Simulation summary

## ClF3 on Si(110) terminated by one H atom per surface Si atom, intact molecule, surface coverage 0.80 nm^-2
r²SCAN+rVV10 results
remark: at best metastable, as a reacted form is lower in r2SCAN+rVV10
shortest Cl(adsorbate)-H(surface) bond length: 2.01 angstrom
largest change in chlorine-fluorine bond length on adsorption: 0.049 angstrom